r2SCAN+rVV10 predicts that an unsupported (001) nanosheet comprising 6 cationic layers of t-ZrO$_2$ (P42/nmc) (Miller indices based on a 3.6 × 3.6 × 5.2 Å unit cell, replacement of 3 O with 2 N, 1 such per 26 Å² cell on each surface) (remark: not checked against measurements; it may have no barrier to the lower form; only metastable) has an average bond length of 4-fold coordinated surface N of 2.15 Å, an average q$_{Bader}$ of surface N bound to 4 cations of -1.66 e, an average bond length of 2-fold coordinated surface O of 2.02 Å, an average q$_{Bader}$ of surface O bound to 2 cations of -1.31 e, an average bond length of 4-fold coordinated surface O of 2.23 Å and an average q$_{Bader}$ of surface O bound to 4 cations of -1.36 e.